First-principles data

Na2NbF6 in P4_2/mnm
functional: r²SCAN
spacing between the uppermost valence band and the next one of like spin: 0.00 eV

Hf3Co2Zn3 in P-62m
functional: r²SCAN
CIE 1976 lightness: 78
color coordinate a*: 0.00
b*: 1
CIELAB chroma: 1

Ag5Ge in Cmmm
functional: r²SCAN
4d-projected electron count per Ag site in the occupied bands: 9.8
EF-referenced center of mass of the occupied Ag 4d partial DOS: -4.87 eV
4s-projected electron count per Ge site in the occupied bands: 1.8
EF-referenced center of mass of the occupied Ge 4s partial DOS: -8.25 eV
4p-projected electron count per Ge site in the occupied bands: 3.2
EF-referenced center of mass of the occupied Ge 4p partial DOS: -3.28 eV

CaCu2V2O8 in P2_1/c
functional: r2SCAN+U
total magnetic moment per atom: 0.00 μB/atom